Computed values

| Crystal | Symmetry | System | Functional | Remark | Result |
|---|---|---|---|---|---|
| bare Pt(111) | - | surface Pt atom (bonded to 11 Pt, and to Al of the adsorbate; 2.2 Å below the adsorbate-free surface's top heavy atom; one of 3 alike) beside the adsorbed product of the step AlMe2* → AlMe* + Me* (earlier: AlMe3 monomer dissociates at its bond to Me), coverage 0.94 per nm² | r2SCAN on r2SCAN+rVV10 geometries | one Me had left the Al atom beforehand, which the equation doesn't show; the program warned about the relaxation's electronic state; the product may have lower forms | Pt Bader charge (ground state) -0.17 e; Bader charge on core-ionised Pt, counting the hole's positive charge -0.08 e; spread of the Pt 4f7/2 initial-state shifts across like atoms (highest minus lowest) 0.09 eV |
| Pt on Ta's site in amorphous Ta39Al14N47 | - | mean over sites | DFT (r2SCAN) | a learned potential made the glass | Pt Bader charge -0.66 e; atoms-in-molecules (AIM) volume of Pt 21.6 Å^3; m_Pt 0 μB; minimum interatomic distance to Pt 2.12 Å |
| Pt atom inserted into amorphous Mo2C | - | relaxed from the largest voids, site-averaged | DFT (r2SCAN) | a learned potential made the glass | Bader charge of Pt at the saddle point of the lowest-barrier hop -0.97 e; atoms-in-molecules (AIM) volume of Pt at the saddle of the easiest diffusion jump 19.4 Å^3; magnetic moment of Pt at the easiest hop's saddle 0 μB; shortest interatomic distance to Pt at the saddle point of the minimum-barrier jump 2.37 Å |
| IrSi (iridium monosilicide) | Pnma | Pt(i) diffusion, lattice parameters b < a < c | DFT (r2SCAN) | - | QTAIM charge of Pt in the ground-state configuration -0.76 e; local magnetic moment on Pt in the most stable configuration 0 μB; relaxation volume Ω_rel of the lowest-energy state 20.6 Å^3; d_min(Pt-Si) in the lowest-energy configuration 2.43 Å; d_min(Pt-Ir) in the lowest-energy configuration 2.77 Å |
| V2N (divanadium nitride) | P-31m | nitrogen-site platinum, most stable of the symmetry-inequivalent sites | DFT (r2SCAN) | - | net Bader charge of platinum -1.88 e; Pt site moment, m(Pt) 0 μB; relaxation volume 15.7 Å^3; shortest Pt-V interatomic distance 2.24 Å |
| Pt atom inserted into amorphous Ru50Ta50 | - | relaxed from the largest voids, site-averaged | DFT (r2SCAN) | a learned potential made the glass | Bader partial charge of platinum at rest, not at the saddle point -1.34 e; volume of the Bader basin of Pt at its resting site 19.5 Å^3; magnetic moment on Pt at its relaxed site 0 μB; nearest-neighbor distance of Pt in the relaxed structure 2.56 Å |